DFT results

OsCaO4 (I4_1/a) was studied in DFT (PBEsol), where its lowest Γ-point phonon frequency excluding acoustic modes (imaginary reported as negative) equals -95.36 cm⁻¹.

Sr3La3AlGa2Si3 (C2) was studied in r2SCAN meta-GGA, where its lowest Γ-point phonon frequency excluding acoustic modes (imaginary reported as negative) equals 79.99 cm⁻¹.

Within r2SCAN meta-GGA, InScBi2O (P4/mmm) is found to have a lowest Γ-point phonon frequency excluding acoustic modes (imaginary reported as negative) of -42.82 cm⁻¹.

Within PET-OMat-S (machine-learned potential), NiZnP (F-43m) is found to have a lowest Γ-point phonon frequency excluding acoustic modes (imaginary reported as negative) of 133.0 cm⁻¹.